First-principles data

When the neutral point defect Vac<sub>C</sub> (site 2 of 3) in Al<sub>2</sub>C<sub>3</sub>Ti<sub>4</sub>V (space group R3m) (40-atom cell, μ<sub>i</sub> = μ<sub>i</sub>(pure element)) is calculated with HSE06 (remark: doubtful: it includes the strain energy of another functional's geometry), the formation energy E<sub>f</sub> is 2.58 eV.
When a neutral Si interstitial in Ta2RuNiSi2 (space group R3m) (24-atom cell, from the pure elements) is calculated with r²SCAN (remark: doubtful: a label or description may not fit the structure that was computed), the formation energy E<sub>f</sub> is 1.86 eV.
When the neutral point defect V<sub>Pt</sub> (next to 4 Mg and 8 Pt) in MgPt<sub>6</sub>Sn (space group P4/mmm) (32-atom cell, μ<sub>i</sub> = μ<sub>i</sub>(pure element)) is calculated with mBEEF (remark: doubtful: it includes the strain energy of another functional's geometry), the formation energy E<sub>f</sub> is 2.47 eV.
We ran SevenNet-l3i5 (machine-learned potential) on the neutral point defect Mg<sub>Au</sub> (site 3 of 5) in Au<sub>14</sub>MgMn (space group P4/mmm) (32-atom cell, μ<sub>i</sub> = μ<sub>i</sub>(pure element)) and found that its formation energy E<sub>f</sub> is -1.53 eV.
We ran r2SCAN+D3(BJ) on the neutral point defect Br<sub>Au</sub> in AuBr<sub>3</sub>Cs<sub>4</sub> (space group Cmmm) (32-atom cell, μ<sub>i</sub> = μ<sub>i</sub>(pure element)) and found that its formation energy E<sub>f</sub> is -3.89 eV.
When the neutral point defect V<sub>H</sub> in HIOSr (space group P6<sub>3</sub>mc) (32-atom cell, μ<sub>i</sub> = μ<sub>i</sub>(pure element)) is calculated with HSE06, the formation energy E<sub>f</sub> is 2.88 eV.
When a neutral Ni vacancy (site 2 of 3) in Ir3Ni5 (space group Cmmm) (32-atom cell, Ni-rich) is calculated with vdW-DF-C09 (remark: doubtful: it includes the strain energy of another functional's geometry), the formation energy E<sub>f</sub> is 2.08 eV.
When the neutral point defect Ga<sub>Zn</sub> (site 3 of 3) in GaO<sub>6</sub>ScZn<sub>3</sub> (space group R3m) (33-atom cell, μ<sub>i</sub> = μ<sub>i</sub>(pure element)) is calculated with HSE06 (remark: doubtful: it includes the strain energy of another functional's geometry), the formation energy E<sub>f</sub> is 0.51 eV.
We ran HSE06 on the neutral point defect W<sub>i</sub> in MoSe<sub>8</sub>TiW<sub>2</sub> (space group Pmm2) (24-atom cell, μ<sub>i</sub> = μ<sub>i</sub>(pure element)) (remark: doubtful: it includes the strain energy of another functional's geometry) and found that its formation energy E<sub>f</sub> is 2.70 eV.
When a neutral P-on-Sb antisite (site 1 of 3) in Ga8PAs4Sb3 (space group Cm) (32-atom cell, from the pure elements) is calculated with revTPSS (remark: doubtful: it includes the strain energy of another functional's geometry), the formation energy E<sub>f</sub> is -0.43 eV.
We ran PBEsol on a neutral Se-on-S antisite in Y6PSe3S2 (space group C2/m) (36-atom cell, from the pure elements) and found that its formation energy E<sub>f</sub> is 0.65 eV.
When the neutral point defect V<sub>Zr</sub> in BI<sub>12</sub>Zr<sub>6</sub> (space group R-3) (38-atom cell, μ<sub>i</sub> = μ<sub>i</sub>(pure element)) is calculated with HSE06 (remark: doubtful: it includes the strain energy of another functional's geometry), the formation energy E<sub>f</sub> is 2.86 eV.
We ran r²SCAN on a neutral O vacancy (site 1 of 3) in RhPO5 (space group C2/c) (28-atom cell, from the pure elements) and found that its formation energy E<sub>f</sub> is 0.74 eV.
We ran HSE06 on the neutral point defect Vac<sub>V</sub> (site 2 of 2) in ordered Ta<sub>1.5</sub>Nb<sub>0.5</sub>VC<sub>3</sub> (space group P4mm) (48-atom cell, μ<sub>i</sub> = μ<sub>i</sub>(pure element)) (remark: doubtful: it includes the strain energy of another functional's geometry) and found that its formation energy E<sub>f</sub> is 4.17 eV.
When a neutral Ti-on-Ta antisite (site 2 of 4) in Ta5Ti3C8 (space group C222) (32-atom cell, from the pure elements) is calculated with OFR2 (remark: doubtful: it includes the strain energy of another functional's geometry), the formation energy E<sub>f</sub> is -0.72 eV.
When a neutral C vacancy in SnGe2C (space group P-6m2) (32-atom cell, from the pure elements) is calculated with LDA (remark: doubtful: it includes the strain energy of another functional's geometry), the formation energy E<sub>f</sub> is -0.90 eV.
When a neutral Pd vacancy (site 3 of 4) in V2Pd9Bi (space group P4/mmm) (24-atom cell, from the pure elements) is calculated with r²SCAN (remark: doubtful: it includes the strain energy of another functional's geometry), the formation energy E<sub>f</sub> is 1.43 eV.
We ran r2SCAN+rVV10 on the neutral point defect Zn<sub>Mg</sub> (site 1 of 2) in ordered Mg<sub>0.25</sub>Cd<sub>0.375</sub>Zn<sub>0.375</sub>O (space group Pm) (32-atom cell, μ<sub>i</sub> = μ<sub>i</sub>(pure element)) and found that its formation energy E<sub>f</sub> is 2.46 eV.
When the neutral point defect Zn<sub>Cu</sub> (13-fold site) in Cu<sub>3</sub>TaZn<sub>2</sub> (space group P4/mmm) (24-atom cell, μ<sub>i</sub> = μ<sub>i</sub>(pure element)) is calculated with r2SCAN+SOC (remark: doubtful), the formation energy E<sub>f</sub> is -0.03 eV.
We ran r²SCAN on the neutral point defect V<sub>Os</sub> in As<sub>12</sub>LaOs<sub>4</sub> (space group Im-3) (34-atom cell, μ<sub>i</sub> = μ<sub>i</sub>(pure element)) and found that its formation energy E<sub>f</sub> is 2.94 eV.
We ran SG4 on the neutral point defect Si<sub>Mo</sub> in MoSi (space group P4/nmm) (Mo-rich case, periodic cell with 32 atoms) (remark: doubtful: it includes the strain energy of another functional's geometry) and found that its formation energy E<sub>f</sub> is 3.00 eV.
When the neutral point defect S<sub>i</sub> in BiCuHfS<sub>4</sub> (space group Imma) (28-atom cell, μ<sub>i</sub> = μ<sub>i</sub>(pure element)) is calculated with r2SCAN-L (remark: doubtful: it includes the strain energy of another functional's geometry), the formation energy E<sub>f</sub> is 1.33 eV.
We ran HSE06 on the neutral point defect V<sub>Sc</sub> in NOSc<sub>2</sub> (space group R-3m) (28-atom cell, μ<sub>i</sub> = μ<sub>i</sub>(pure element)) (remark: doubtful: it includes the strain energy of another functional's geometry) and found that its formation energy E<sub>f</sub> is 1.88 eV.
When the neutral point defect P<sub>i</sub> in AsNb<sub>5</sub>P<sub>5</sub>Ta (space group P1) (48-atom cell, μ<sub>i</sub> = μ<sub>i</sub>(pure element)) is calculated with vdW-DF-cx (remark: doubtful: it includes the strain energy of another functional's geometry), the formation energy E<sub>f</sub> is 2.85 eV.